DFT results

Calculations on B3 AlP (+1.5% shear deformation between [110] and [001]) with HSE06 yield a calculated minimum direct band gap of 4.082 eV. In experiments on unstrained AlP (F-43m), the smallest direct gap is 3.62 eV.
Calculations on NiGe [#198] with PBEsol yield a bulk modulus of 156 GPa.